Relaxed structures from a DFT study of these cases:
- a 2-atom Fe cluster on Pt(111)
- a single Fe adatom on Pt(111)
- a 3-atom Fe cluster on Pt(111)
- a 4-atom Fe cluster on Pt(111)
- a 5-atom Fe cluster on Pt(111)
- a 6-atom Fe cluster on Pt(111)

They can include metastable forms and reference structures, such as a clean host or a free molecule. Learned potentials proposed many of the starting structures, and made any amorphous part.

A slab (Fe4Pt64, net moment 14.3 μB), relaxed in r2SCAN+rVV10 with the first 32 atoms held:
68
Lattice="11.1036 0 0 5.5518 9.616 0 0 0 25.3" pbc="T T F"
Pt 1.388 0.801 2
Pt 4.164 0.801 2
Pt 6.94 0.801 2
Pt 9.716 0.801 2
Pt 2.776 3.205 2
Pt 5.552 3.205 2
Pt 8.328 3.205 2
Pt 11.104 3.205 2
Pt 4.164 5.609 2
Pt 6.94 5.609 2
Pt 9.716 5.609 2
Pt 12.492 5.609 2
Pt 5.552 8.013 2
Pt 8.328 8.013 2
Pt 11.104 8.013 2
Pt 13.879 8.013 2
Pt 2.776 1.603 4.266
Pt 5.552 1.603 4.266
Pt 8.328 1.603 4.266
Pt 11.104 1.603 4.266
Pt 4.164 4.007 4.266
Pt 6.94 4.007 4.266
Pt 9.716 4.007 4.266
Pt 12.492 4.007 4.266
Pt 5.552 6.411 4.266
Pt 8.328 6.411 4.266
Pt 11.104 6.411 4.266
Pt 13.879 6.411 4.266
Pt 6.94 8.815 4.266
Pt 9.716 8.815 4.266
Pt 12.492 8.815 4.266
Pt 15.267 8.815 4.266
Pt 2.776 0 6.506
Pt 8.327 0.001 6.548
Pt 4.168 2.402 6.512
Pt 6.947 2.401 6.534
Pt 9.708 2.401 6.533
Pt 12.487 2.402 6.513
Pt 5.553 4.809 6.506
Pt 8.328 4.8 6.514
Pt 11.103 4.809 6.506
Pt 13.88 4.814 6.513
Pt 6.932 7.217 6.514
Pt 9.724 7.218 6.514
Pt 12.491 7.221 6.534
Pt 15.268 7.221 6.534
Pt 11.111 9.612 6.534
Pt 16.648 9.612 6.533
Pt 1.415 0.801 8.805
Pt 4.135 0.802 8.805
Pt 6.865 0.846 8.846
Pt 9.79 0.845 8.843
Pt 2.774 3.205 8.798
Pt 5.536 3.23 8.805
Pt 11.116 3.231 8.805
Pt 4.177 5.584 8.805
Pt 6.946 5.614 8.8
Pt 9.708 5.615 8.8
Pt 12.476 5.585 8.805
Pt 13.88 7.928 8.846
Pt 8.328 8.005 8.8
Pt 8.327 3.249 8.887
Pt 5.589 7.992 8.887
Pt 11.067 7.993 8.887
Fe 8.33 1.502 10.752
Fe 12.582 8.868 10.753
Fe 15.181 8.868 10.752
Fe 8.329 0.002 12.55

A slab (Fe4Pt64, net moment 15.7 μB), relaxed in RPBE with the first 32 atoms held:
68
Lattice="11.2939 0 0 5.6469 9.7808 0 0 0 25.7336" pbc="T T F"
Pt 1.412 0.815 2.034
Pt 4.235 0.815 2.034
Pt 7.059 0.815 2.034
Pt 9.883 0.815 2.034
Pt 2.824 3.26 2.034
Pt 5.647 3.26 2.034
Pt 8.471 3.26 2.034
Pt 11.294 3.26 2.034
Pt 4.235 5.705 2.034
Pt 7.059 5.705 2.034
Pt 9.883 5.705 2.034
Pt 12.706 5.705 2.034
Pt 5.647 8.15 2.034
Pt 8.471 8.15 2.034
Pt 11.294 8.15 2.034
Pt 14.117 8.15 2.034
Pt 2.824 1.631 4.339
Pt 5.647 1.631 4.339
Pt 8.471 1.631 4.339
Pt 11.294 1.631 4.339
Pt 4.235 4.076 4.339
Pt 7.059 4.076 4.339
Pt 9.883 4.076 4.339
Pt 12.706 4.076 4.339
Pt 5.647 6.521 4.339
Pt 8.471 6.521 4.339
Pt 11.294 6.521 4.339
Pt 14.117 6.521 4.339
Pt 7.059 8.966 4.339
Pt 9.883 8.966 4.339
Pt 12.706 8.966 4.339
Pt 15.529 8.966 4.339
Pt 0.007 0.003 6.629
Pt 5.647 0.001 6.621
Pt 1.428 2.447 6.628
Pt 7.052 2.446 6.634
Pt 9.89 2.45 6.603
Pt 5.663 4.881 6.622
Pt 8.476 4.896 6.629
Pt 11.304 4.904 6.628
Pt 14.103 4.883 6.616
Pt 9.874 7.344 6.642
Pt 15.528 7.355 6.622
Pt 8.473 9.77 6.642
Pt 14.114 9.776 6.634
Pt 4.236 2.453 6.654
Pt 7.06 7.337 6.653
Pt 12.712 7.334 6.654
Pt 4.229 5.702 8.832
Pt 9.873 0.858 8.945
Pt 8.502 3.232 8.945
Pt 11.299 3.264 8.944
Pt 1.425 0.843 8.962
Pt 4.243 0.801 8.966
Pt 7.056 0.815 8.967
Pt 2.825 3.201 9.037
Pt 7.146 5.643 8.985
Pt 9.912 5.704 8.962
Pt 12.655 5.737 9.037
Pt 11.285 8.166 8.966
Pt 5.635 8.259 8.985
Pt 5.671 3.202 9.051
Pt 8.493 8.164 9.055
Pt 14.079 8.202 9.052
Fe 2.94 4.958 10.853
Fe 5.56 5.022 10.903
Fe 4.305 7.195 10.903
Fe 6.864 7.224 10.896

A slab (Fe4Pt64, net moment 14.1 μB), relaxed in RPBE with the first 32 atoms held:
68
Lattice="11.2939 0 0 5.6469 9.7808 0 0 0 25.7336" pbc="T T F"
Pt 1.412 0.815 2.034
Pt 4.235 0.815 2.034
Pt 7.059 0.815 2.034
Pt 9.883 0.815 2.034
Pt 2.824 3.26 2.034
Pt 5.647 3.26 2.034
Pt 8.471 3.26 2.034
Pt 11.294 3.26 2.034
Pt 4.235 5.705 2.034
Pt 7.059 5.705 2.034
Pt 9.883 5.705 2.034
Pt 12.706 5.705 2.034
Pt 5.647 8.15 2.034
Pt 8.471 8.15 2.034
Pt 11.294 8.15 2.034
Pt 14.117 8.15 2.034
Pt 2.824 1.631 4.339
Pt 5.647 1.631 4.339
Pt 8.471 1.631 4.339
Pt 11.294 1.631 4.339
Pt 4.235 4.076 4.339
Pt 7.059 4.076 4.339
Pt 9.883 4.076 4.339
Pt 12.706 4.076 4.339
Pt 5.647 6.521 4.339
Pt 8.471 6.521 4.339
Pt 11.294 6.521 4.339
Pt 14.117 6.521 4.339
Pt 7.059 8.966 4.339
Pt 9.883 8.966 4.339
Pt 12.706 8.966 4.339
Pt 15.529 8.966 4.339
Pt 2.824 0.001 6.62
Pt 1.42 2.45 6.632
Pt 4.228 2.45 6.632
Pt 7.055 2.443 6.607
Pt 9.887 2.443 6.607
Pt 5.641 4.895 6.627
Pt 8.471 4.896 6.607
Pt 11.301 4.895 6.627
Pt 7.052 7.341 6.632
Pt 9.889 7.341 6.632
Pt 5.648 9.773 6.632
Pt 11.293 9.773 6.632
Pt 14.118 9.774 6.627
Pt 2.824 4.892 6.652
Pt 4.235 7.336 6.652
Pt 12.707 7.336 6.652
Pt 7.046 0.848 8.947
Pt 9.896 0.848 8.947
Pt 5.668 3.234 8.947
Pt 11.273 3.234 8.947
Pt 8.471 3.261 8.936
Pt 7.093 5.702 8.947
Pt 9.848 5.702 8.947
Pt 1.415 0.815 8.956
Pt 4.233 0.815 8.956
Pt 2.824 3.205 9.029
Pt 4.322 5.656 8.977
Pt 12.619 5.656 8.977
Pt 5.696 8.18 9.029
Pt 8.471 8.155 8.956
Pt 11.245 8.18 9.03
Pt 14.118 8.252 8.977
Fe 14.118 5.002 10.902
Fe 12.802 7.281 10.902
Fe 15.434 7.281 10.902
Fe 14.118 6.522 12.7

A slab (Fe5Pt64, net moment 28 μB), relaxed in r2SCAN+rVV10 with the first 32 atoms held:
69
Lattice="11.1036 0 0 5.5518 9.616 0 0 0 25.3" pbc="T T F"
Pt 1.388 0.801 2
Pt 4.164 0.801 2
Pt 6.94 0.801 2
Pt 9.716 0.801 2
Pt 2.776 3.205 2
Pt 5.552 3.205 2
Pt 8.328 3.205 2
Pt 11.104 3.205 2
Pt 4.164 5.609 2
Pt 6.94 5.609 2
Pt 9.716 5.609 2
Pt 12.492 5.609 2
Pt 5.552 8.013 2
Pt 8.328 8.013 2
Pt 11.104 8.013 2
Pt 13.879 8.013 2
Pt 2.776 1.603 4.266
Pt 5.552 1.603 4.266
Pt 8.328 1.603 4.266
Pt 11.104 1.603 4.266
Pt 4.164 4.007 4.266
Pt 6.94 4.007 4.266
Pt 9.716 4.007 4.266
Pt 12.492 4.007 4.266
Pt 5.552 6.411 4.266
Pt 8.328 6.411 4.266
Pt 11.104 6.411 4.266
Pt 13.879 6.411 4.266
Pt 6.94 8.815 4.266
Pt 9.716 8.815 4.266
Pt 12.492 8.815 4.266
Pt 15.267 8.815 4.266
Pt 0.008 0.006 6.504
Pt 2.789 0.008 6.516
Pt 5.564 0 6.536
Pt 8.335 0 6.534
Pt 1.403 2.422 6.548
Pt 4.169 2.415 6.536
Pt 6.939 2.404 6.518
Pt 9.736 2.412 6.517
Pt 2.796 4.811 6.532
Pt 5.555 4.816 6.534
Pt 8.344 4.822 6.517
Pt 11.103 4.808 6.523
Pt 6.949 7.217 6.504
Pt 9.738 7.216 6.548
Pt 12.503 7.229 6.532
Pt 15.264 7.21 6.558
Pt 12.495 5.612 8.743
Pt 1.388 0.78 8.814
Pt 4.171 0.806 8.819
Pt 9.745 0.832 8.813
Pt 8.349 3.218 8.798
Pt 6.98 5.62 8.813
Pt 8.309 8.025 8.814
Pt 5.616 8.051 8.813
Pt 6.967 0.86 8.867
Pt 2.751 3.13 8.884
Pt 5.615 3.201 8.867
Pt 11.073 3.176 8.909
Pt 9.675 5.599 8.909
Pt 4.252 5.687 8.91
Pt 11.025 8.03 8.884
Pt 13.99 8.052 8.91
Fe 4.152 4.008 10.662
Fe 12.486 8.805 10.662
Fe 12.438 4.128 10.771
Fe 11.182 6.304 10.771
Fe 13.698 6.306 10.797

A slab (Fe5Pt64, net moment 26 μB), relaxed in r2SCAN+rVV10 with the first 32 atoms held:
69
Lattice="11.1036 0 0 5.5518 9.616 0 0 0 25.3" pbc="T T F"
Pt 1.388 0.801 2
Pt 4.164 0.801 2
Pt 6.94 0.801 2
Pt 9.716 0.801 2
Pt 2.776 3.205 2
Pt 5.552 3.205 2
Pt 8.328 3.205 2
Pt 11.104 3.205 2
Pt 4.164 5.609 2
Pt 6.94 5.609 2
Pt 9.716 5.609 2
Pt 12.492 5.609 2
Pt 5.552 8.013 2
Pt 8.328 8.013 2
Pt 11.104 8.013 2
Pt 13.879 8.013 2
Pt 2.776 1.603 4.266
Pt 5.552 1.603 4.266
Pt 8.328 1.603 4.266
Pt 11.104 1.603 4.266
Pt 4.164 4.007 4.266
Pt 6.94 4.007 4.266
Pt 9.716 4.007 4.266
Pt 12.492 4.007 4.266
Pt 5.552 6.411 4.266
Pt 8.328 6.411 4.266
Pt 11.104 6.411 4.266
Pt 13.879 6.411 4.266
Pt 6.94 8.815 4.266
Pt 9.716 8.815 4.266
Pt 12.492 8.815 4.266
Pt 15.267 8.815 4.266
Pt 1.384 2.391 6.52
Pt 4.148 2.401 6.543
Pt 6.906 2.392 6.523
Pt 9.697 2.397 6.491
Pt 5.553 4.792 6.516
Pt 8.308 4.807 6.527
Pt 11.085 4.805 6.514
Pt 13.854 4.789 6.511
Pt 9.702 7.214 6.544
Pt 12.471 7.203 6.543
Pt 15.253 7.22 6.521
Pt 8.313 9.598 6.528
Pt 11.083 9.595 6.532
Pt 13.853 9.603 6.525
Pt 16.643 9.601 6.53
Pt 6.926 7.201 6.555
Pt 4.144 5.582 8.715
Pt 1.377 0.812 8.825
Pt 4.148 0.79 8.826
Pt 6.909 0.808 8.823
Pt 9.69 0.84 8.805
Pt 8.322 3.168 8.802
Pt 11.065 3.172 8.801
Pt 9.697 5.588 8.822
Pt 12.407 5.553 8.832
Pt 2.739 3.138 8.899
Pt 5.535 3.135 8.908
Pt 6.977 5.535 8.875
Pt 8.359 8.033 8.885
Pt 11.069 8.018 8.915
Pt 5.517 8.098 8.877
Pt 13.853 8.082 8.863
Fe 13.896 4.884 10.742
Fe 6.871 7.177 10.659
Fe 5.357 4.83 10.754
Fe 15.168 7.043 10.764
Fe 12.625 7.094 10.767

A slab (Fe5Pt64, net moment 24.3 μB), relaxed in r2SCAN+rVV10 with the first 32 atoms held:
69
Lattice="11.1036 0 0 5.5518 9.616 0 0 0 25.3" pbc="T T F"
Pt 1.388 0.801 2
Pt 4.164 0.801 2
Pt 6.94 0.801 2
Pt 9.716 0.801 2
Pt 2.776 3.205 2
Pt 5.552 3.205 2
Pt 8.328 3.205 2
Pt 11.104 3.205 2
Pt 4.164 5.609 2
Pt 6.94 5.609 2
Pt 9.716 5.609 2
Pt 12.492 5.609 2
Pt 5.552 8.013 2
Pt 8.328 8.013 2
Pt 11.104 8.013 2
Pt 13.879 8.013 2
Pt 2.776 1.603 4.266
Pt 5.552 1.603 4.266
Pt 8.328 1.603 4.266
Pt 11.104 1.603 4.266
Pt 4.164 4.007 4.266
Pt 6.94 4.007 4.266
Pt 9.716 4.007 4.266
Pt 12.492 4.007 4.266
Pt 5.552 6.411 4.266
Pt 8.328 6.411 4.266
Pt 11.104 6.411 4.266
Pt 13.879 6.411 4.266
Pt 6.94 8.815 4.266
Pt 9.716 8.815 4.266
Pt 12.492 8.815 4.266
Pt 15.267 8.815 4.266
Pt 11.103 0.005 6.517
Pt 4.152 2.401 6.519
Pt 6.949 2.401 6.518
Pt 2.787 4.793 6.506
Pt 5.551 4.813 6.51
Pt 8.314 4.793 6.506
Pt 11.102 4.797 6.52
Pt 6.947 7.218 6.531
Pt 9.717 7.226 6.524
Pt 12.487 7.227 6.526
Pt 15.258 7.218 6.53
Pt 8.323 9.611 6.528
Pt 11.102 9.611 6.543
Pt 13.883 9.612 6.528
Pt 9.723 2.409 6.556
Pt 12.482 2.409 6.556
Pt 9.646 5.609 8.724
Pt 12.555 5.608 8.724
Pt 1.392 0.781 8.825
Pt 4.155 0.833 8.821
Pt 6.945 0.833 8.821
Pt 9.707 0.781 8.825
Pt 5.55 3.205 8.804
Pt 4.195 5.611 8.818
Pt 6.903 5.612 8.818
Pt 5.549 8.015 8.813
Pt 11.102 3.134 8.938
Pt 2.806 3.18 8.905
Pt 8.293 3.182 8.905
Pt 8.29 8.046 8.899
Pt 13.912 8.045 8.898
Pt 11.101 8.089 8.908
Fe 9.753 4.232 10.733
Fe 12.454 4.229 10.732
Fe 9.761 7.003 10.721
Fe 12.444 7.005 10.721
Fe 11.1 5.625 12.178

A slab (Fe5Pt64, net moment 19 μB), relaxed in RPBE with the first 32 atoms held:
69
Lattice="11.2939 0 0 5.6469 9.7808 0 0 0 25.7336" pbc="T T F"
Pt 1.412 0.815 2.034
Pt 4.235 0.815 2.034
Pt 7.059 0.815 2.034
Pt 9.883 0.815 2.034
Pt 2.824 3.26 2.034
Pt 5.647 3.26 2.034
Pt 8.471 3.26 2.034
Pt 11.294 3.26 2.034
Pt 4.235 5.705 2.034
Pt 7.059 5.705 2.034
Pt 9.883 5.705 2.034
Pt 12.706 5.705 2.034
Pt 5.647 8.15 2.034
Pt 8.471 8.15 2.034
Pt 11.294 8.15 2.034
Pt 14.117 8.15 2.034
Pt 2.824 1.631 4.339
Pt 5.647 1.631 4.339
Pt 8.471 1.631 4.339
Pt 11.294 1.631 4.339
Pt 4.235 4.076 4.339
Pt 7.059 4.076 4.339
Pt 9.883 4.076 4.339
Pt 12.706 4.076 4.339
Pt 5.647 6.521 4.339
Pt 8.471 6.521 4.339
Pt 11.294 6.521 4.339
Pt 14.117 6.521 4.339
Pt 7.059 8.966 4.339
Pt 9.883 8.966 4.339
Pt 12.706 8.966 4.339
Pt 15.529 8.966 4.339
Pt 2.832 0.006 6.621
Pt 5.659 0.004 6.645
Pt 11.293 0.005 6.612
Pt 7.054 2.443 6.644
Pt 4.244 2.455 6.645
Pt 9.894 2.452 6.633
Pt 2.846 4.888 6.627
Pt 8.482 4.898 6.633
Pt 11.279 4.882 6.623
Pt 7.062 7.333 6.612
Pt 12.714 7.357 6.627
Pt 8.47 0.005 6.65
Pt 12.711 2.462 6.652
Pt 5.651 4.889 6.65
Pt 9.899 7.333 6.652
Pt 15.522 7.332 6.661
Pt 12.688 5.696 8.84
Pt 1.402 0.791 8.953
Pt 4.235 0.816 8.96
Pt 9.903 0.848 8.961
Pt 2.794 3.175 9.009
Pt 8.484 3.269 8.959
Pt 7.098 5.708 8.961
Pt 4.312 5.783 9.049
Pt 5.705 8.185 8.953
Pt 8.444 8.156 8.953
Pt 11.205 8.169 9.009
Pt 14.222 8.18 9.049
Pt 7.074 0.854 9.054
Pt 11.271 3.236 9.077
Pt 5.689 3.255 9.053
Pt 9.849 5.699 9.077
Fe 4.129 4.119 10.861
Fe 12.69 8.85 10.862
Fe 12.776 4.263 10.958
Fe 13.93 6.414 11
Fe 11.492 6.49 10.959

A slab (Fe5Pt64, net moment 18.8 μB), relaxed in RPBE with the first 32 atoms held:
69
Lattice="11.2939 0 0 5.6469 9.7808 0 0 0 25.7336" pbc="T T F"
Pt 1.412 0.815 2.034
Pt 4.235 0.815 2.034
Pt 7.059 0.815 2.034
Pt 9.883 0.815 2.034
Pt 2.824 3.26 2.034
Pt 5.647 3.26 2.034
Pt 8.471 3.26 2.034
Pt 11.294 3.26 2.034
Pt 4.235 5.705 2.034
Pt 7.059 5.705 2.034
Pt 9.883 5.705 2.034
Pt 12.706 5.705 2.034
Pt 5.647 8.15 2.034
Pt 8.471 8.15 2.034
Pt 11.294 8.15 2.034
Pt 14.117 8.15 2.034
Pt 2.824 1.631 4.339
Pt 5.647 1.631 4.339
Pt 8.471 1.631 4.339
Pt 11.294 1.631 4.339
Pt 4.235 4.076 4.339
Pt 7.059 4.076 4.339
Pt 9.883 4.076 4.339
Pt 12.706 4.076 4.339
Pt 5.647 6.521 4.339
Pt 8.471 6.521 4.339
Pt 11.294 6.521 4.339
Pt 14.117 6.521 4.339
Pt 7.059 8.966 4.339
Pt 9.883 8.966 4.339
Pt 12.706 8.966 4.339
Pt 15.529 8.966 4.339
Pt 11.294 0.004 6.624
Pt 4.224 2.444 6.628
Pt 7.07 2.444 6.628
Pt 2.837 4.873 6.612
Pt 5.647 4.895 6.616
Pt 8.457 4.873 6.612
Pt 11.294 4.88 6.628
Pt 7.069 7.341 6.639
Pt 9.886 7.35 6.634
Pt 12.701 7.35 6.634
Pt 15.518 7.341 6.639
Pt 8.469 9.775 6.636
Pt 11.294 9.777 6.648
Pt 14.119 9.775 6.637
Pt 9.89 2.451 6.663
Pt 12.698 2.451 6.663
Pt 5.646 3.261 8.948
Pt 9.809 5.7 8.864
Pt 12.778 5.7 8.864
Pt 1.419 0.786 8.966
Pt 9.874 0.786 8.966
Pt 4.226 0.853 8.963
Pt 7.067 0.853 8.963
Pt 4.272 5.707 8.96
Pt 7.02 5.707 8.96
Pt 5.647 8.15 8.958
Pt 2.85 3.235 9.063
Pt 8.444 3.235 9.062
Pt 11.293 3.172 9.085
Pt 8.44 8.181 9.054
Pt 11.293 8.242 9.053
Pt 14.148 8.182 9.054
Fe 9.944 4.315 10.909
Fe 12.645 4.314 10.909
Fe 9.954 7.107 10.893
Fe 12.634 7.107 10.893
Fe 11.294 5.719 12.362

A slab (Fe6Pt64, net moment 28.9 μB), relaxed in r2SCAN+rVV10 with the first 32 atoms held:
70
Lattice="11.1036 0 0 5.5518 9.616 0 0 0 25.3" pbc="T T F"
Pt 1.388 0.801 2
Pt 4.164 0.801 2
Pt 6.94 0.801 2
Pt 9.716 0.801 2
Pt 2.776 3.205 2
Pt 5.552 3.205 2
Pt 8.328 3.205 2
Pt 11.104 3.205 2
Pt 4.164 5.609 2
Pt 6.94 5.609 2
Pt 9.716 5.609 2
Pt 12.492 5.609 2
Pt 5.552 8.013 2
Pt 8.328 8.013 2
Pt 11.104 8.013 2
Pt 13.879 8.013 2
Pt 2.776 1.603 4.266
Pt 5.552 1.603 4.266
Pt 8.328 1.603 4.266
Pt 11.104 1.603 4.266
Pt 4.164 4.007 4.266
Pt 6.94 4.007 4.266
Pt 9.716 4.007 4.266
Pt 12.492 4.007 4.266
Pt 5.552 6.411 4.266
Pt 8.328 6.411 4.266
Pt 11.104 6.411 4.266
Pt 13.879 6.411 4.266
Pt 6.94 8.815 4.266
Pt 9.716 8.815 4.266
Pt 12.492 8.815 4.266
Pt 15.267 8.815 4.266
Pt 5.548 0.002 6.504
Pt 8.331 0.002 6.505
Pt 1.388 2.397 6.536
Pt 4.167 2.407 6.54
Pt 9.713 2.407 6.54
Pt 2.778 4.797 6.537
Pt 5.536 4.794 6.529
Pt 8.344 4.794 6.529
Pt 11.102 4.797 6.538
Pt 4.171 7.199 6.539
Pt 6.94 7.215 6.524
Pt 9.709 7.2 6.54
Pt 12.491 7.203 6.507
Pt 5.557 9.613 6.535
Pt 8.322 9.614 6.535
Pt 6.94 2.419 6.564
Pt 6.939 5.58 8.74
Pt 6.939 0.746 8.813
Pt 4.166 0.788 8.819
Pt 9.713 0.787 8.819
Pt 12.491 5.606 8.812
Pt 11.135 8.034 8.807
Pt 13.848 8.034 8.807
Pt 1.388 0.803 8.924
Pt 5.566 3.107 8.924
Pt 8.314 3.107 8.923
Pt 2.738 3.163 8.887
Pt 11.141 3.163 8.887
Pt 4.112 5.685 8.884
Pt 9.767 5.685 8.885
Pt 5.499 8.052 8.875
Pt 8.38 8.052 8.875
Fe 4.168 4.065 10.672
Fe 9.71 4.065 10.673
Fe 6.941 4.186 10.798
Fe 5.711 6.438 10.803
Fe 8.168 6.439 10.803
Fe 6.939 8.624 10.813

A slab (Fe6Pt64, net moment 20.9 μB), relaxed in r2SCAN+rVV10 with the first 32 atoms held:
70
Lattice="11.1036 0 0 5.5518 9.616 0 0 0 25.3" pbc="T T F"
Pt 1.388 0.801 2
Pt 4.164 0.801 2
Pt 6.94 0.801 2
Pt 9.716 0.801 2
Pt 2.776 3.205 2
Pt 5.552 3.205 2
Pt 8.328 3.205 2
Pt 11.104 3.205 2
Pt 4.164 5.609 2
Pt 6.94 5.609 2
Pt 9.716 5.609 2
Pt 12.492 5.609 2
Pt 5.552 8.013 2
Pt 8.328 8.013 2
Pt 11.104 8.013 2
Pt 13.879 8.013 2
Pt 2.776 1.603 4.266
Pt 5.552 1.603 4.266
Pt 8.328 1.603 4.266
Pt 11.104 1.603 4.266
Pt 4.164 4.007 4.266
Pt 6.94 4.007 4.266
Pt 9.716 4.007 4.266
Pt 12.492 4.007 4.266
Pt 5.552 6.411 4.266
Pt 8.328 6.411 4.266
Pt 11.104 6.411 4.266
Pt 13.879 6.411 4.266
Pt 6.94 8.815 4.266
Pt 9.716 8.815 4.266
Pt 12.492 8.815 4.266
Pt 15.267 8.815 4.266
Pt 0.025 0.012 6.523
Pt 8.337 0.01 6.535
Pt 1.394 2.413 6.53
Pt 4.198 2.406 6.528
Pt 6.953 2.411 6.532
Pt 9.732 2.416 6.522
Pt 2.808 4.823 6.506
Pt 5.568 4.818 6.548
Pt 8.347 4.825 6.525
Pt 11.101 4.809 6.529
Pt 4.179 7.218 6.545
Pt 6.959 7.225 6.514
Pt 9.733 7.22 6.543
Pt 12.504 7.24 6.519
Pt 2.8 0.025 6.557
Pt 5.557 0.02 6.552
Pt 12.5 5.61 8.741
Pt 9.752 0.841 8.816
Pt 2.811 3.211 8.756
Pt 8.363 3.228 8.824
Pt 7.003 5.64 8.827
Pt 5.617 8.05 8.828
Pt 8.336 8.034 8.829
Pt 1.379 0.787 8.894
Pt 6.985 0.845 8.906
Pt 5.651 3.23 8.899
Pt 11.077 3.198 8.917
Pt 9.708 5.628 8.923
Pt 4.266 5.68 8.935
Pt 11.07 8.067 8.857
Pt 13.977 8.066 8.877
Pt 4.222 0.821 8.95
Fe 4.111 3.918 10.736
Fe 12.578 4.038 10.746
Fe 2.733 1.746 10.751
Fe 13.724 6.432 10.793
Fe 11.286 6.474 10.778
Fe 12.51 8.669 10.781

A slab (Fe6Pt64, net moment 28.8 μB), relaxed in r2SCAN+rVV10 with the first 32 atoms held:
70
Lattice="11.1036 0 0 5.5518 9.616 0 0 0 25.3" pbc="T T F"
Pt 1.388 0.801 2
Pt 4.164 0.801 2
Pt 6.94 0.801 2
Pt 9.716 0.801 2
Pt 2.776 3.205 2
Pt 5.552 3.205 2
Pt 8.328 3.205 2
Pt 11.104 3.205 2
Pt 4.164 5.609 2
Pt 6.94 5.609 2
Pt 9.716 5.609 2
Pt 12.492 5.609 2
Pt 5.552 8.013 2
Pt 8.328 8.013 2
Pt 11.104 8.013 2
Pt 13.879 8.013 2
Pt 2.776 1.603 4.266
Pt 5.552 1.603 4.266
Pt 8.328 1.603 4.266
Pt 11.104 1.603 4.266
Pt 4.164 4.007 4.266
Pt 6.94 4.007 4.266
Pt 9.716 4.007 4.266
Pt 12.492 4.007 4.266
Pt 5.552 6.411 4.266
Pt 8.328 6.411 4.266
Pt 11.104 6.411 4.266
Pt 13.879 6.411 4.266
Pt 6.94 8.815 4.266
Pt 9.716 8.815 4.266
Pt 12.492 8.815 4.266
Pt 15.267 8.815 4.266
Pt 5.538 0.02 6.546
Pt 4.158 2.397 6.548
Pt 9.695 2.412 6.522
Pt 12.494 2.415 6.498
Pt 2.773 4.802 6.527
Pt 5.552 4.804 6.519
Pt 11.083 4.841 6.507
Pt 4.165 7.213 6.527
Pt 6.939 7.214 6.547
Pt 9.688 7.208 6.545
Pt 12.475 7.218 6.51
Pt 8.337 9.607 6.537
Pt 13.837 9.612 6.508
Pt 16.645 9.603 6.498
Pt 6.943 2.409 6.567
Pt 8.322 4.797 6.567
Pt 9.66 0.738 8.727
Pt 1.35 0.815 8.743
Pt 11.124 3.274 8.727
Pt 5.525 3.211 8.832
Pt 4.15 5.609 8.819
Pt 6.913 5.616 8.833
Pt 12.49 5.645 8.816
Pt 11.083 8.016 8.813
Pt 13.842 7.984 8.816
Pt 4.187 0.813 8.924
Pt 6.897 0.789 8.94
Pt 2.813 3.245 8.899
Pt 9.697 5.64 8.94
Pt 5.53 7.949 8.899
Pt 8.321 7.974 8.924
Pt 8.265 3.232 8.967
Fe 2.553 0.122 10.747
Fe 11.032 0.107 10.733
Fe 12.358 2.401 10.734
Fe 8.586 1.51 10.765
Fe 9.918 3.816 10.765
Fe 10.484 1.952 12.186

A slab (Fe6Pt64, net moment 25.1 μB), relaxed in r2SCAN+rVV10 with the first 32 atoms held:
70
Lattice="11.1036 0 0 5.5518 9.616 0 0 0 25.3" pbc="T T F"
Pt 1.388 0.801 2
Pt 4.164 0.801 2
Pt 6.94 0.801 2
Pt 9.716 0.801 2
Pt 2.776 3.205 2
Pt 5.552 3.205 2
Pt 8.328 3.205 2
Pt 11.104 3.205 2
Pt 4.164 5.609 2
Pt 6.94 5.609 2
Pt 9.716 5.609 2
Pt 12.492 5.609 2
Pt 5.552 8.013 2
Pt 8.328 8.013 2
Pt 11.104 8.013 2
Pt 13.879 8.013 2
Pt 2.776 1.603 4.266
Pt 5.552 1.603 4.266
Pt 8.328 1.603 4.266
Pt 11.104 1.603 4.266
Pt 4.164 4.007 4.266
Pt 6.94 4.007 4.266
Pt 9.716 4.007 4.266
Pt 12.492 4.007 4.266
Pt 5.552 6.411 4.266
Pt 8.328 6.411 4.266
Pt 11.104 6.411 4.266
Pt 13.879 6.411 4.266
Pt 6.94 8.815 4.266
Pt 9.716 8.815 4.266
Pt 12.492 8.815 4.266
Pt 15.267 8.815 4.266
Pt 5.542 0.005 6.52
Pt 1.412 2.391 6.525
Pt 6.923 2.401 6.537
Pt 9.717 2.399 6.493
Pt 2.782 4.795 6.541
Pt 8.319 4.819 6.537
Pt 11.097 4.829 6.506
Pt 4.175 7.207 6.54
Pt 9.704 7.213 6.519
Pt 12.496 7.206 6.513
Pt 5.572 9.596 6.525
Pt 13.855 9.606 6.506
Pt 2.765 0.002 6.55
Pt 4.17 2.421 6.553
Pt 5.563 4.797 6.564
Pt 6.924 7.192 6.553
Pt 9.673 0.731 8.724
Pt 11.137 3.267 8.724
Pt 4.182 0.793 8.822
Pt 8.336 3.192 8.771
Pt 4.159 5.603 8.835
Pt 12.514 5.631 8.826
Pt 8.336 7.989 8.822
Pt 11.096 8.009 8.81
Pt 13.864 7.97 8.826
Pt 1.431 0.767 8.931
Pt 6.896 0.756 8.896
Pt 2.807 3.211 8.936
Pt 5.514 3.192 8.947
Pt 6.923 5.634 8.947
Pt 9.725 5.658 8.896
Pt 5.554 7.97 8.935
Fe 8.452 1.595 10.744
Fe 9.777 3.89 10.744
Fe 10.893 0.187 10.752
Fe 12.217 2.479 10.752
Fe 7.145 3.878 10.777
Fe 10.335 2.037 12.188
